DFT results

We ran MACE-MPA-0 (machine-learned potential) on Fe2PtNi9 (space group No. 123) and found that its C44 is 128.0 GPa, its VRH Poisson's ratio is 0.301, its polycrystalline P-wave velocity is 5.840 km s⁻¹, its vt (polycrystal) is 3.116 km s⁻¹ and its θD from the mean sound velocity is 458.7 K.